Computed values

cubic Y2O3 in Ia-3, Sn substituting for Y (site 1 of 2), 1 in 16; DFT-HSE06; theoretical widest gap near the Fermi level: 3.272 eV; theoretical gap between filled and empty levels: 0.758 eV; net spin moment of the cell: 1 μB; largest spin moment on one atom: 0.251 μB [experiment: undoped Y2O3 (cubic, Ia-3): band gap 5.6 eV]
Ti2Pd2GaBi in I-42d, neutral Pd-on-Bi antisite, 24-atom cell; TASK; theoretical widest gap near the Fermi level: 0.368 eV; theoretical gap between filled and empty levels: 0.000 eV
Mg4Sc4Sn4PN11 in P1, far pair; DD-r2SCANH; theoretical widest gap near the Fermi level: 3.038 eV; theoretical gap between filled and empty levels: 3.038 eV
Zn4CdMgO6 in Pm, neutral V_O (site 4 of 6), 24-atom cell; DFT-r2SCAN; theoretical widest gap near the Fermi level: 1.726 eV; theoretical gap between filled and empty levels: 1.726 eV
VHfBr6 in P-31m, neutral Hf_i, 24-atom cell; CAM-B3LYP (remark: doubtful); theoretical widest gap near the Fermi level: 3.803 eV; theoretical gap between filled and empty levels: 3.803 eV
Sn2Ca6O in P-3m1; DFT-HSE06; theoretical widest gap near the Fermi level: 0.403 eV; theoretical gap between filled and empty levels: 0.403 eV
Al2Ga2AsSb3 in Pmm2, neutral Sb_As, 32-atom cell; DFT-HSE06; theoretical widest gap near the Fermi level: 0.937 eV; theoretical gap between filled and empty levels: 0.937 eV
VCa2O3 in Immm, neutral vanadium on the calcium site, 36-atom cell; DFT-r2SCAN; theoretical widest gap near the Fermi level: 1.976 eV; theoretical gap between filled and empty levels: 1.976 eV
MgBeZn2O4 in I-42m; DD-r2SCANH; theoretical widest gap near the Fermi level: 5.148 eV; theoretical gap between filled and empty levels: 5.148 eV
ZnMnBaF6 in P312; CAM-B3LYP; theoretical widest gap near the Fermi level: 7.809 eV; theoretical gap between filled and empty levels: 7.809 eV; largest spin moment on one atom: 4.626 μB
WCaO4 in I41/a, Fe_W, 25% Fe; DFT-HSE06 (remark: doubtful: two programs disagree under PBEsol); theoretical widest gap near the Fermi level: 3.486 eV
Nb2MgS4 in Pnnm; r2SCAN0; theoretical widest gap near the Fermi level: 1.668 eV; theoretical gap between filled and empty levels: 1.668 eV